Computed values

Calculations on F-43m CdSe(110) on I-42d ZnSnSb2(110) with r2SCAN+rVV10 yield a work of separation of 1.04 J/m², a shortest distance across of 2.47 Å and an interface dipole of 0.21 eV.

With dielectric-dependent PBE0, we obtain for amorphous Ta0.7Ca0.3O1.25N0.53 on monolayer MoS2 (remark: a learned potential made the glass; this method failed its lab check) a calculated insulator gap of 4.198 eV.

Calculations on a cubic Cs2TeCl6(100)/cubic RbBr(100) stack with r2SCAN+rVV10 yield a work of separation of 0.13 J/m², a shortest distance across of 3.51 Å and an interface dipole of -0.31 eV.

Calculations on Fm-3m ZrO2(111) on P63/mmc MoTe2(0001) with r2SCAN+rVV10 yield a work of separation of 0.47 J/m², a shortest distance across of 3.44 Å and an interface dipole of 0.44 eV.